In2O3–Ga2O3–ZnO–SnO2 glass (41.1 mol% In2O3, 14 mol% Ga2O3, 23.3 mol% ZnO, 21.7 mol% SnO2); r2SCAN+rVV10 (remark: a learned potential made the glass); constant-volume specific heat (harmonic approximation, 100 K) 0.175 J g⁻¹ K⁻¹; constant-volume specific heat (harmonic approximation, 150 K) 0.255 J g⁻¹ K⁻¹; constant-volume specific heat (harmonic approximation, 200 K) 0.316 J g⁻¹ K⁻¹; constant-volume specific heat (harmonic approximation, 250 K) 0.361 J g⁻¹ K⁻¹; constant-volume specific heat (harmonic approximation, 300 K) 0.393 J g⁻¹ K⁻¹; constant-volume specific heat (harmonic approximation, 400 K) 0.433 J g⁻¹ K⁻¹
amorphous Ga95Mg5 oxide; r2SCAN+rVV10 (remark: a learned potential made the glass); constant-volume specific heat (harmonic approximation, 100 K) 0.204 J g⁻¹ K⁻¹; constant-volume specific heat (harmonic approximation, 150 K) 0.308 J g⁻¹ K⁻¹; constant-volume specific heat (harmonic approximation, 200 K) 0.390 J g⁻¹ K⁻¹; constant-volume specific heat (harmonic approximation, 250 K) 0.453 J g⁻¹ K⁻¹; constant-volume specific heat (harmonic approximation, 300 K) 0.501 J g⁻¹ K⁻¹; constant-volume specific heat (harmonic approximation, 400 K) 0.563 J g⁻¹ K⁻¹
Y2O3–HfO2–Al2O3 glass (29.8 mol% Y2O3, 47.3 mol% HfO2, 22.9 mol% Al2O3); r2SCAN+rVV10 (remark: a learned potential made the glass); constant-volume specific heat (harmonic approximation, 500 K) 0.471 J g⁻¹ K⁻¹; constant-volume specific heat (harmonic approximation, 600 K) 0.488 J g⁻¹ K⁻¹
Hf0.44Al0.29Si0.17Zr0.1O1.37N0.32 glass; r2SCAN+rVV10 (remark: a learned potential made the glass); constant-volume specific heat (harmonic approximation, 100 K) 0.138 J g⁻¹ K⁻¹; constant-volume specific heat (harmonic approximation, 150 K) 0.215 J g⁻¹ K⁻¹; constant-volume specific heat (harmonic approximation, 200 K) 0.279 J g⁻¹ K⁻¹; constant-volume specific heat (harmonic approximation, 250 K) 0.329 J g⁻¹ K⁻¹; constant-volume specific heat (harmonic approximation, 300 K) 0.368 J g⁻¹ K⁻¹; constant-volume specific heat (harmonic approximation, 400 K) 0.421 J g⁻¹ K⁻¹
amorphous Hf72Ti28 oxide; r2SCAN+rVV10 (remark: a learned potential made the glass); constant-volume specific heat (harmonic approximation, 500 K) 0.382 J g⁻¹ K⁻¹; constant-volume specific heat (harmonic approximation, 600 K) 0.395 J g⁻¹ K⁻¹
glassy Co76Zr11B13 (at.%); r2SCAN (remark: a learned potential made the glass); constant-volume specific heat (harmonic approximation, 500 K) 0.424 J g⁻¹ K⁻¹; constant-volume specific heat (harmonic approximation, 600 K) 0.430 J g⁻¹ K⁻¹
PbO–Bi2O3–BaO glass (58.8 mol% PbO, 17.6 mol% Bi2O3, 23.5 mol% BaO); r2SCAN+rVV10 (remark: a learned potential made the glass); constant-volume specific heat (harmonic approximation, 100 K) 0.137 J g⁻¹ K⁻¹; constant-volume specific heat (harmonic approximation, 150 K) 0.172 J g⁻¹ K⁻¹; constant-volume specific heat (harmonic approximation, 200 K) 0.195 J g⁻¹ K⁻¹; constant-volume specific heat (harmonic approximation, 250 K) 0.211 J g⁻¹ K⁻¹; constant-volume specific heat (harmonic approximation, 300 K) 0.221 J g⁻¹ K⁻¹; constant-volume specific heat (harmonic approximation, 400 K) 0.233 J g⁻¹ K⁻¹
ZrO2–HfO2–La2O3 glass (52.1 mol% ZrO2, 43.8 mol% HfO2, 4.2 mol% La2O3); r2SCAN+rVV10 (remark: a learned potential made the glass); constant-volume specific heat (harmonic approximation, 100 K) 0.142 J g⁻¹ K⁻¹; constant-volume specific heat (harmonic approximation, 150 K) 0.216 J g⁻¹ K⁻¹; constant-volume specific heat (harmonic approximation, 200 K) 0.273 J g⁻¹ K⁻¹; constant-volume specific heat (harmonic approximation, 250 K) 0.316 J g⁻¹ K⁻¹; constant-volume specific heat (harmonic approximation, 300 K) 0.346 J g⁻¹ K⁻¹; constant-volume specific heat (harmonic approximation, 400 K) 0.385 J g⁻¹ K⁻¹
amorphous Al72Sr28 oxide; r2SCAN+rVV10 (remark: a learned potential made the glass); constant-volume specific heat (harmonic approximation, 100 K) 0.236 J g⁻¹ K⁻¹; constant-volume specific heat (harmonic approximation, 150 K) 0.363 J g⁻¹ K⁻¹; constant-volume specific heat (harmonic approximation, 200 K) 0.469 J g⁻¹ K⁻¹; constant-volume specific heat (harmonic approximation, 250 K) 0.554 J g⁻¹ K⁻¹; constant-volume specific heat (harmonic approximation, 300 K) 0.620 J g⁻¹ K⁻¹; constant-volume specific heat (harmonic approximation, 400 K) 0.711 J g⁻¹ K⁻¹
HfO2–ZrO2–Ta2O5–SiO2 glass (61.6 mol% HfO2, 24.9 mol% ZrO2, 8.1 mol% Ta2O5, 5.4 mol% SiO2); r2SCAN+rVV10 (remark: a learned potential made the glass); constant-volume specific heat (harmonic approximation, 500 K) 0.367 J g⁻¹ K⁻¹; constant-volume specific heat (harmonic approximation, 600 K) 0.380 J g⁻¹ K⁻¹
amorphous C91H9 at 3.464 g/cm³; r2SCAN+rVV10 (remark: a learned potential made the glass; the glass is under strong stress); constant-volume specific heat (harmonic approximation, 500 K) 1.16 J g⁻¹ K⁻¹; constant-volume specific heat (harmonic approximation, 600 K) 1.37 J g⁻¹ K⁻¹
Si0.28Sr0.26Al0.23Zr0.23O0.75N0.59 glass; r2SCAN+rVV10 (remark: a learned potential made the glass); constant-volume specific heat (harmonic approximation, 100 K) 0.203 J g⁻¹ K⁻¹; constant-volume specific heat (harmonic approximation, 150 K) 0.308 J g⁻¹ K⁻¹; constant-volume specific heat (harmonic approximation, 200 K) 0.393 J g⁻¹ K⁻¹; constant-volume specific heat (harmonic approximation, 250 K) 0.462 J g⁻¹ K⁻¹; constant-volume specific heat (harmonic approximation, 300 K) 0.516 J g⁻¹ K⁻¹; constant-volume specific heat (harmonic approximation, 400 K) 0.590 J g⁻¹ K⁻¹
Al0.95La0.05O0.6N0.6 glass; r2SCAN+rVV10 (remark: a learned potential made the glass); constant-volume specific heat (harmonic approximation, 500 K) 0.906 J g⁻¹ K⁻¹; constant-volume specific heat (harmonic approximation, 600 K) 0.955 J g⁻¹ K⁻¹
Si62N38 glass (density 2.305 g/cm³); r2SCAN+rVV10 (remark: a learned potential made the glass); constant-volume specific heat (harmonic approximation, 500 K) 0.917 J g⁻¹ K⁻¹; constant-volume specific heat (harmonic approximation, 600 K) 0.965 J g⁻¹ K⁻¹
SiO2–B2O3–MgO glass (62.7 mol% SiO2, 20.5 mol% B2O3, 16.9 mol% MgO); r2SCAN+rVV10 (remark: a learned potential made the glass); constant-volume specific heat (harmonic approximation, 100 K) 0.296 J g⁻¹ K⁻¹; constant-volume specific heat (harmonic approximation, 150 K) 0.454 J g⁻¹ K⁻¹; constant-volume specific heat (harmonic approximation, 200 K) 0.588 J g⁻¹ K⁻¹; constant-volume specific heat (harmonic approximation, 250 K) 0.702 J g⁻¹ K⁻¹; constant-volume specific heat (harmonic approximation, 300 K) 0.798 J g⁻¹ K⁻¹; constant-volume specific heat (harmonic approximation, 400 K) 0.948 J g⁻¹ K⁻¹
amorphous In17Ge15Se68; r2SCAN+rVV10 (remark: a learned potential made the glass); constant-volume specific heat (harmonic approximation, 500 K) 0.291 J g⁻¹ K⁻¹; constant-volume specific heat (harmonic approximation, 600 K) 0.293 J g⁻¹ K⁻¹
HfO2–SiO2 glass (66 mol% HfO2, 34 mol% SiO2); r2SCAN+rVV10 (remark: a learned potential made the glass); constant-volume specific heat (harmonic approximation, 100 K) 0.135 J g⁻¹ K⁻¹; constant-volume specific heat (harmonic approximation, 150 K) 0.201 J g⁻¹ K⁻¹; constant-volume specific heat (harmonic approximation, 200 K) 0.254 J g⁻¹ K⁻¹; constant-volume specific heat (harmonic approximation, 250 K) 0.296 J g⁻¹ K⁻¹; constant-volume specific heat (harmonic approximation, 300 K) 0.329 J g⁻¹ K⁻¹; constant-volume specific heat (harmonic approximation, 400 K) 0.374 J g⁻¹ K⁻¹
amorphous Al30Si30Y26P14 oxide; r2SCAN+rVV10 (remark: a learned potential made the glass); constant-volume specific heat (harmonic approximation, 100 K) 0.233 J g⁻¹ K⁻¹; constant-volume specific heat (harmonic approximation, 150 K) 0.361 J g⁻¹ K⁻¹; constant-volume specific heat (harmonic approximation, 200 K) 0.467 J g⁻¹ K⁻¹; constant-volume specific heat (harmonic approximation, 250 K) 0.552 J g⁻¹ K⁻¹; constant-volume specific heat (harmonic approximation, 300 K) 0.621 J g⁻¹ K⁻¹; constant-volume specific heat (harmonic approximation, 400 K) 0.721 J g⁻¹ K⁻¹
ZrO2–Al2O3 glass (75.8 mol% ZrO2, 24.2 mol% Al2O3); r2SCAN+rVV10 (remark: a learned potential made the glass); constant-volume specific heat (harmonic approximation, 100 K) 0.182 J g⁻¹ K⁻¹; constant-volume specific heat (harmonic approximation, 150 K) 0.300 J g⁻¹ K⁻¹; constant-volume specific heat (harmonic approximation, 200 K) 0.397 J g⁻¹ K⁻¹; constant-volume specific heat (harmonic approximation, 250 K) 0.472 J g⁻¹ K⁻¹; constant-volume specific heat (harmonic approximation, 300 K) 0.527 J g⁻¹ K⁻¹; constant-volume specific heat (harmonic approximation, 400 K) 0.600 J g⁻¹ K⁻¹
In2O3–ZnO–SnO2–GeO2 glass (17.6 mol% In2O3, 34.1 mol% ZnO, 31.8 mol% SnO2, 16.5 mol% GeO2); r2SCAN+rVV10 (remark: a learned potential made the glass); constant-volume specific heat (harmonic approximation, 100 K) 0.183 J g⁻¹ K⁻¹; constant-volume specific heat (harmonic approximation, 150 K) 0.265 J g⁻¹ K⁻¹; constant-volume specific heat (harmonic approximation, 200 K) 0.327 J g⁻¹ K⁻¹; constant-volume specific heat (harmonic approximation, 250 K) 0.374 J g⁻¹ K⁻¹; constant-volume specific heat (harmonic approximation, 300 K) 0.407 J g⁻¹ K⁻¹; constant-volume specific heat (harmonic approximation, 400 K) 0.451 J g⁻¹ K⁻¹
amorphous Si94Sr6 oxynitride with 67% N; r2SCAN+rVV10 (remark: a learned potential made the glass); constant-volume specific heat (harmonic approximation, 100 K) 0.188 J g⁻¹ K⁻¹; constant-volume specific heat (harmonic approximation, 150 K) 0.329 J g⁻¹ K⁻¹; constant-volume specific heat (harmonic approximation, 200 K) 0.457 J g⁻¹ K⁻¹; constant-volume specific heat (harmonic approximation, 250 K) 0.569 J g⁻¹ K⁻¹; constant-volume specific heat (harmonic approximation, 300 K) 0.663 J g⁻¹ K⁻¹; constant-volume specific heat (harmonic approximation, 400 K) 0.806 J g⁻¹ K⁻¹
amorphous Hf57Mg43 oxide; r2SCAN+rVV10 (remark: a learned potential made the glass); constant-volume specific heat (harmonic approximation, 100 K) 0.136 J g⁻¹ K⁻¹; constant-volume specific heat (harmonic approximation, 150 K) 0.212 J g⁻¹ K⁻¹; constant-volume specific heat (harmonic approximation, 200 K) 0.273 J g⁻¹ K⁻¹; constant-volume specific heat (harmonic approximation, 250 K) 0.319 J g⁻¹ K⁻¹; constant-volume specific heat (harmonic approximation, 300 K) 0.352 J g⁻¹ K⁻¹; constant-volume specific heat (harmonic approximation, 400 K) 0.394 J g⁻¹ K⁻¹
amorphous Al53Si28Li11Sr8 oxide; r2SCAN+rVV10 (remark: a learned potential made the glass); constant-volume specific heat (harmonic approximation, 500 K) 0.953 J g⁻¹ K⁻¹; constant-volume specific heat (harmonic approximation, 600 K) 1.01 J g⁻¹ K⁻¹
Ta2O5–TiO2–Al2O3–Nb2O5 glass (39.8 mol% Ta2O5, 43.8 mol% TiO2, 12.5 mol% Al2O3, 3.9 mol% Nb2O5); r2SCAN+rVV10 (remark: a learned potential made the glass); constant-volume specific heat (harmonic approximation, 100 K) 0.153 J g⁻¹ K⁻¹; constant-volume specific heat (harmonic approximation, 150 K) 0.233 J g⁻¹ K⁻¹; constant-volume specific heat (harmonic approximation, 200 K) 0.297 J g⁻¹ K⁻¹; constant-volume specific heat (harmonic approximation, 250 K) 0.347 J g⁻¹ K⁻¹; constant-volume specific heat (harmonic approximation, 300 K) 0.384 J g⁻¹ K⁻¹; constant-volume specific heat (harmonic approximation, 400 K) 0.434 J g⁻¹ K⁻¹
As20Te53S27 glass (at.%); r2SCAN+rVV10 (remark: a learned potential made the glass); constant-volume specific heat (harmonic approximation, 500 K) 0.268 J g⁻¹ K⁻¹; constant-volume specific heat (harmonic approximation, 600 K) 0.270 J g⁻¹ K⁻¹
Al2O3–ZrO2 glass (72.4 mol% Al2O3, 27.6 mol% ZrO2); r2SCAN+rVV10 (remark: a learned potential made the glass); constant-volume specific heat (harmonic approximation, 500 K) 0.868 J g⁻¹ K⁻¹; constant-volume specific heat (harmonic approximation, 600 K) 0.912 J g⁻¹ K⁻¹
C72H8Si20 glass (density 2.715 g/cm³); r2SCAN+rVV10 (remark: a learned potential made the glass); constant-volume specific heat (harmonic approximation, 500 K) 1.15 J g⁻¹ K⁻¹; constant-volume specific heat (harmonic approximation, 600 K) 1.28 J g⁻¹ K⁻¹
HfO2–Ta2O5 glass (71 mol% HfO2, 29 mol% Ta2O5); r2SCAN+rVV10 (remark: a learned potential made the glass); constant-volume specific heat (harmonic approximation, 500 K) 0.331 J g⁻¹ K⁻¹; constant-volume specific heat (harmonic approximation, 600 K) 0.342 J g⁻¹ K⁻¹
amorphous C56Si44 at 2.537 g/cm³; r2SCAN+rVV10 (remark: a learned potential made the glass; the glass is under strong stress); constant-volume specific heat (harmonic approximation, 100 K) 0.171 J g⁻¹ K⁻¹; constant-volume specific heat (harmonic approximation, 150 K) 0.350 J g⁻¹ K⁻¹; constant-volume specific heat (harmonic approximation, 200 K) 0.519 J g⁻¹ K⁻¹; constant-volume specific heat (harmonic approximation, 250 K) 0.663 J g⁻¹ K⁻¹; constant-volume specific heat (harmonic approximation, 300 K) 0.779 J g⁻¹ K⁻¹; constant-volume specific heat (harmonic approximation, 400 K) 0.944 J g⁻¹ K⁻¹
Ge22As31Te47 glass (at.%); r2SCAN+rVV10 (remark: a learned potential made the glass); constant-volume specific heat (harmonic approximation, 100 K) 0.189 J g⁻¹ K⁻¹; constant-volume specific heat (harmonic approximation, 150 K) 0.218 J g⁻¹ K⁻¹; constant-volume specific heat (harmonic approximation, 200 K) 0.231 J g⁻¹ K⁻¹; constant-volume specific heat (harmonic approximation, 250 K) 0.238 J g⁻¹ K⁻¹; constant-volume specific heat (harmonic approximation, 300 K) 0.242 J g⁻¹ K⁻¹; constant-volume specific heat (harmonic approximation, 400 K) 0.246 J g⁻¹ K⁻¹
Ga13Si7Sb50S30 glass (at.%); r2SCAN+rVV10 (remark: a learned potential made the glass; the alloy has partly unmixed); constant-volume specific heat (harmonic approximation, 100 K) 0.199 J g⁻¹ K⁻¹; constant-volume specific heat (harmonic approximation, 150 K) 0.239 J g⁻¹ K⁻¹; constant-volume specific heat (harmonic approximation, 200 K) 0.261 J g⁻¹ K⁻¹; constant-volume specific heat (harmonic approximation, 250 K) 0.274 J g⁻¹ K⁻¹; constant-volume specific heat (harmonic approximation, 300 K) 0.282 J g⁻¹ K⁻¹; constant-volume specific heat (harmonic approximation, 400 K) 0.292 J g⁻¹ K⁻¹
amorphous B49H30N21 at 2.651 g/cm³; r2SCAN+rVV10 (remark: a learned potential made the glass; the glass is under strong stress); constant-volume specific heat (harmonic approximation, 100 K) 0.117 J g⁻¹ K⁻¹; constant-volume specific heat (harmonic approximation, 150 K) 0.293 J g⁻¹ K⁻¹; constant-volume specific heat (harmonic approximation, 200 K) 0.506 J g⁻¹ K⁻¹; constant-volume specific heat (harmonic approximation, 250 K) 0.732 J g⁻¹ K⁻¹; constant-volume specific heat (harmonic approximation, 300 K) 0.953 J g⁻¹ K⁻¹; constant-volume specific heat (harmonic approximation, 400 K) 1.34 J g⁻¹ K⁻¹